Simulation summary

Formula	Space group	Case	Method	Mean lattice parameter ⟨a⟩ (host-cell basis) [angstrom]
InP	F-43m	periodically ordered alloy containing 1 Si_In per 8 In lattice sites, neutral In7SiP8 cell of symmetry F-43m	RPBE	5.964